{"formula": "Hf₂Co₄Si₃Ge", "sg": "Amm2", "xc": "PET-OMat-S (machine-learned potential)", "cell volume per atom [Å3/atom]": 13.6}
{"formula": "Sc₂PBi", "sg": "P6₃/mmc", "xc": "HISS+SOC", "cell volume per atom [Å3/atom]": 22.4}
{"formula": "Ga₄B₃N₇", "sg": "R3m", "xc": "PET-OMAD-S (machine-learned potential)", "cell volume per atom [Å3/atom]": 9.0}
{"formula": "W₃Se₄STe", "sg": "Cm", "case": "under 4 GPa", "xc": "r2SCAN+D3(BJ)", "cell volume per atom [Å3/atom]": 19.6}
{"formula": "MoOBr₂", "sg": "C2/m", "case": "under 6 GPa", "xc": "r2SCAN+rVV10", "cell volume per atom [Å3/atom]": 19.1}
{"formula": "CoV₅", "sg": "Cmmm", "case": "under biaxial strain of -0.75% in the (001) plane", "xc": "MEAM (force field)", "cell volume per atom [Å3/atom]": 13.0}
{"formula": "GaIn₃N₄", "sg": "R-3m", "case": "under 7.5 GPa", "xc": "GGA-PBEsol", "cell volume per atom [Å3/atom]": 11.4}
{"formula": "B₂PAs", "sg": "P3m1", "case": "under biaxial strain of +1.2% in the (0001) plane", "xc": "SCAN", "cell volume per atom [Å3/atom]": 12.9}
{"formula": "TiHfLaKO₆", "sg": "F-43m", "xc": "r2SCAN+D3(BJ)-ATM", "cell volume per atom [Å3/atom]": 12.8}
{"formula": "CoHgCsH₆", "sg": "P312", "case": "under 3 GPa", "xc": "GGA-PBEsol", "cell volume per atom [Å3/atom]": 12.4}
{"formula": "SnAgAs", "sg": "R-3m", "xc": "rev-vdW-DF2", "cell volume per atom [Å3/atom]": 23.5}
{"formula": "Ti₃NP", "sg": "I4/mcm", "xc": "GGA-PBEsol", "cell volume per atom [Å3/atom]": 12.7}
{"formula": "SnHf₃Cd₄O₁₂", "sg": "P-1", "case": "ε_[001] = -1.5%, uniaxial", "xc": "GGA-PBEsol", "cell volume per atom [Å3/atom]": 12.2}
{"formula": "Ga2Al2N3P", "sg": "Cm", "case": "-2% uniaxial strain along [001]", "xc": "r2SCAN meta-GGA", "cell volume per atom [Å3/atom]": 12.8}
{"formula": "SnCuNa₂Cl₆", "sg": "R3", "xc": "GGA-PBEsol", "cell volume per atom [Å3/atom]": 23.5}
{"formula": "Al₄Ir₂Mn", "sg": "R-3m", "xc": "HSE12s", "cell volume per atom [Å3/atom]": 15.1}
{"formula": "SnGe3P4", "sg": "Pm", "xc": "PET-OMAD-S+D3(BJ) (machine-learned potential)", "cell volume per atom [Å3/atom]": 21.3}
{"formula": "In₄GaAsSb₄", "sg": "Cm", "xc": "MACE-MPA-0 (machine-learned potential)", "cell volume per atom [Å3/atom]": 33.5}
{"formula": "ZnSrSi", "sg": "P-6m2", "xc": "SCAN+rVV10", "cell volume per atom [Å3/atom]": 23.6}
{"formula": "InAsS₄", "sg": "I-4", "xc": "GGA-PBEsol", "cell volume per atom [Å3/atom]": 25.1}
{"formula": "AuPt₄Zr₅", "sg": "P4/mmm", "xc": "PET-OMat-S (machine-learned potential)", "cell volume per atom [Å3/atom]": 18.7}
{"formula": "CF₂OS", "sg": "P2₁/c", "xc": "r2SCAN+rVV10", "cell volume per atom [Å3/atom]": 14.8}
{"formula": "Al₂InB₂As₅", "sg": "P1", "case": "ordered P1 structure with 50% unlike-atom pairs", "xc": "HSE06 hybrid DFT", "cell volume per atom [Å3/atom]": 19.7}
{"formula": "GeSi₅", "sg": "P2/c", "case": "under biaxial strain of +3% in the (001) plane", "xc": "BEEF-vdW", "cell volume per atom [Å3/atom]": 21.7}